Q: What does SCAN give for the neutral V_Zn defect (site 3 of 3) in CdZn5O6 [#146] (24-atom cell, from the pure elements) (remark: doubtful: it includes the strain energy of another functional's geometry)?
A: The ΔEf is 5.98 eV.

Task: estimate the PBEsol result for the (10-10) surface of TaMoN2 [P-3m1] (9.9 Å film).
Answer: γ_surf 2.29 J/m^2

Q: What does AM05 give for the TiWO4(1 0 0) surface [#119] (5.8 Å film)?
A: The density of states within about 0.2 eV of the Fermi energy is 0.538 states/eV per atom.

Q: What does PBE give for Pb3S2Se [#164] (remark: doubtful: the gap is so narrow that the bands may be inverted)?
A: The conduction-band effective mass is 0.12 m₀.